First-principles data

crystal; system; method; remark; reaction threshold energy from thermochemistry at 0 K [eV]
gas-phase dissociative electron attachment e⁻ + APTES → CH3CH2OSi(CH2CH2)(OCH2CH3)2 + CH2NH2⁻; parent molecule: (3-aminopropyl)triethoxysilane; ωB97M-V//ωB97X-D3(BJ); not checked against measurements; 3.93
the gas-phase ion-pair formation e⁻ + OH → O⁻ + H⁺ + e⁻; -; ωB97M-V//ωB97X-D3(BJ); not checked against measurements; 16.37
gas-phase dissociative ionization e⁻ + Mo(NtBu)2(OH) → Mo(NtBu)(OH)⁺ + NtBu + 2 e⁻; -; ωB97M-V//ωB97X-D3(BJ); not checked against measurements; 11.33
the gas-phase ion-pair formation e⁻ + Mo(NH2)2 → Mo(NH2)⁺ + NH2⁻ + e⁻; -; PBE0-D3(BJ)//ωB97X-D3(BJ); not checked against measurements; 9.76